formula	symmetry	system	theory	remark	result
YAl₂Ga₂ intermetallic	I4/mmm	-	MACE-MPA-0 (machine-learned potential)	without LO-TO splitting	highest zone-center phonon frequency 396 cm⁻¹
NbPd₄ intermetallic	I4/m	-1.5% biaxial strain in the (001) plane	r2SCAN-L	-	volume 15.4 Å³ per atom
MnNi3Ga2	P-3m1	+1.5% biaxial strain in the (0001) plane, other dimensions held	PBEsol+SOC	-	net magnetic moment 0.66 μB per atom
Be₂CdZn₂S₅ (beryllium cadmium zinc sulfide)	R3m	+2% biaxial strain in the (11-20) plane	DFT (r2SCAN)	without LO-TO splitting	highest zone-center phonon frequency 611 cm⁻¹
Rh4Sn3Pb5	P-43m	+1.2% uniaxial strain along [110]	DFT (r2SCAN)	-	energy relative to the unstrained cell 0.282 meV/atom; uniaxial stress, positive in tension 0.408 GPa
Sc₄AsN₃	Pm-3m	-	PET-OMAD-S (machine-learned potential)	-	formation energy -1.44 eV per atom
Hf2ZrSSe5	P3m1	-	HSE06+D3(BJ)	-	volume 23.1 Å³ per atom
La2NiPdMn2Ge4	C222	-	hybrid DFT (HSE06)	doubtful	volume 19.2 Å³ per atom